| compound | functional | remark | Mo–V pair migration energy (Ir sites) [eV] |
|---|---|---|---|
| volume diffusion of molybdenum in iridium | PBEsol | the same calculation in r2SCAN missed its lab check | 3.13 |